Simulation summary

transition-state theory on rev-vdW-DF2//r2SCAN+rVV10 gives the reaction O-H* + Si3H8 → O-SiH2(SiH3)* + SiH4 (first ligand exchange) on a-SiO2 slab with a surface OH concentration of 4.1 per nm² (periodic cell with a 1.45 nm² cross section) (remark: r2SCAN+rVV10 missed its lab check on barriers; one patch of a glass that a learned potential made) a log10 of the barrier-crossing rate in s⁻¹ per vacant site from the gas phase at 100 °C and 1 Torr of -15.2, a log10 of the barrier-crossing rate in s⁻¹ per vacant site from the gas phase at 200 °C and 1 Torr of -12.0, a log10 of the barrier-crossing rate in s⁻¹ per vacant site from the gas phase at 300 °C and 1 Torr of -9.9, a log10 of the barrier-crossing rate in s⁻¹ per vacant site from the gas phase at 400 °C and 1 Torr of -8.5, a log10 of the rate constant (s⁻¹) for reaction from the adsorbed state at 100 °C of -11.2 and a log10 of the rate constant (s⁻¹) for reaction from the adsorbed state at 200 °C of -6.3.